Simulation summary

U2PH2S [P-3m1, no. 164]; DFT (r2SCAN); phosphorus electric field gradient (V_zz): -0.72 ×10²¹ V/m²; EFG asymmetry parameter η at the P site: 0.00; hydrogen electric field gradient (V_zz): -0.53 ×10²¹ V/m²; EFG asymmetry parameter η at the H site: 0.00; magnitude of C_Q(H): 0.037 MHz; highest pure quadrupole resonance frequency of hydrogen: 0.028 MHz
FePt8Cu2 [C2/m, no. 12]; DFT (r2SCAN); formation enthalpy: -0.17 eV atom⁻¹
MnCoRhSb [F-43m]; DFT (r2SCAN); reflectance trough wavelength: 430 nm; reflectance at the local minimum of the reflection spectrum: 42 %
Co12Pt17 [I-43m, no. 217]; DFT (r2SCAN); Co spin moment magnitude (with SOC): 2.20 μB; Pt spin moment magnitude (with SOC): 0.35 μB; net spin magnetisation including spin-orbit coupling: 31.11 μB per formula unit
ScNbIr2Sb2 [Pmn2_1, no. 31]; DFT (r2SCAN); mean Sc Bader volume: 11.0 Å³; mean Nb Bader volume: 14.7 Å³; mean Ir Bader volume: 24.6 Å³; mean Sb Bader volume: 23.6 Å³
Ca2Ni4Ga3Sn [P-4m2]; DFT (r2SCAN); Ca 3d partial density of states at the Fermi level per eV per Ca atom: 0.31; Ni 3d partial density of states at the Fermi level per eV per Ni atom: 0.61; Ga 4s partial density of states at the Fermi level per eV per Ga atom: 0.062; Ga 4p partial density of states at the Fermi level per eV per Ga atom: 0.40; Sn 5s partial density of states at the Fermi level per eV per Sn atom: 0.032; Sn 5p partial density of states at the Fermi level per eV per Sn atom: 0.46
KGaTe2 [C2/c, no. 15]; r2SCAN+rVV10; mean K Bader volume: 23.6 Å³; mean Ga Bader volume: 17.5 Å³; mean Te Bader volume: 49.6 Å³
Ba3In2MoO9 [P-3m1, no. 164]; DFT (r2SCAN); m_e*: 2.60 m₀
Ag5BiSe6 [C2/m, no. 12]; hybrid DFT (HSE06); computed band gap E_g: 0.00 eV
Ba2Zr6PCl17 [I4/m, no. 87]; r2SCAN+rVV10; electron DOS effective mass: 9.8 m₀; N_C (300 K): 7.6e+20 per cm³; energy offset of the next same-spin conduction band: 0.04 eV; hole effective mass: 11 m₀; hole DOS mass m_dh: 11 m₀; N_V (300 K): 9.4e+20 per cm³
La4InBi [C2/c, no. 15]; DFT (r2SCAN); volume per atom: 34.1 Å^3/atom
Sr3Rh7P2 [R-3m, no. 166]; DFT (r2SCAN); Re(ε) at 633 nm: -6.9; imaginary dielectric function ε_2(633 nm): 15
Cs2CeBr5 [Pnma]; r2SCAN+U; formation enthalpy: -2.20 eV atom⁻¹
Pb3P6O6N8 [P-3, no. 147]; DFT (r2SCAN); electron DOS effective mass: 0.68 m₀; N_C (300 K): 1.4e+19 per cm³; energy separation between the two lowest conduction bands: 1.20 eV; hole effective mass: 1.4 m₀; hole DOS mass m_dh: 2.7 m₀; N_V (300 K): 1.1e+20 per cm³
YZnPS [R-3m, no. 166]; r2SCAN+rVV10; valence-band hole effective mass within the ab plane: 0.56 m₀; hole effective mass along [001]: 1.2 m₀
Sc3FeAl3Sn2 [P-62m, no. 189]; DFT (r2SCAN); 3d-projected electron count per Sc site in the occupied bands: 1.9; DOS-weighted average of E − E_F over occupied Sc 3d states: -1.80 eV; 3d-projected electron count per Fe site in the occupied bands: 7.0; DOS-weighted average of E − E_F over occupied Fe 3d states: -1.55 eV; 3p-projected electron count per Al site in the occupied bands: 2.3; DOS-weighted average of E − E_F over occupied Al 3p states: -3.35 eV